DFT results

Formula  Space group  System  Functional  Result
Ru<sub>5</sub>Ni  P-6m2, hexagonal  at 10 GPa  DFT-PBEsol  calculated bandgap energy 0.00 eV
ZnSiF6  Fm-3m  -  SCAN+rVV10  formation enthalpy -3.10 eV atom⁻¹